GeBi2Sb2Te7 (P-3m1) by TASK → calculated direct band gap 0.658 eV
W3ZrS6Te2 (Imm2) by rVV10 → D(E) averaged from about 0.4 eV below to about 0.4 eV above E_F 0.440 states/eV per atom
ordered Cs0.25Rb0.75GdSe2 (R-3m) by DFT (PBEsol) → unit cell dimension a 8.443 Å, lattice constant c 23.87 Å, ρ 5.577 g/cc, mean nearest-neighbour distance 3.022 Å
Y4AsP2Se (P2/m) by DFT (PBEsol) → lowest zone-centre optic mode frequency (negative when imaginary) 102.1 cm-1
InMnVCl6 (P312) by DFT (PBEsol) → formation energy -1.1 eV atom⁻¹
Hg2ZnTe3 (P-3m1) by rVV10 (remark: doubtful) → D(E) averaged from about 0.2 eV below to about 0.2 eV above E_F 0.529 states/eV per atom
ordered ZnS0.25Se0.75 (Pmn2_1) by PET-MAD-S 1.6 (machine-learned potential) → formation energy -0.9 eV atom⁻¹
Ba2Pt3CuSn4 (P-4m2) by r2SCAN+D3(BJ)+SOC → mean atomic volume 24 Å³ per atom
C4H24Cl2N8NiO8S4 (P-1) by r2SCAN+rVV10 → magnetization M 0.0 μ_B/atom
TiNi6Pb (P4/mmm) by DFT (r2SCAN) → ρ 10.20 g/cc, mean nearest-neighbour distance 2.529 Å, unit cell dimension a 3.674 Å, lattice constant c 7.324 Å, average nearest-neighbor distance at the 12-coordinate Pb site 2.655 Å
CoInAl2 (Cmcm) by DFT (PBEsol) → lowest zone-centre optic mode frequency (negative when imaginary) 88.47 cm-1
Cs2MnF2I4 (I4/mmm) by DFT (PBEsol) → mean atomic volume 37 Å³ per atom